CdMgC12 (space group #191) was studied in PET-OMAD-S (machine-learned potential), where its ΔHf equals 0.12 eV atom⁻¹.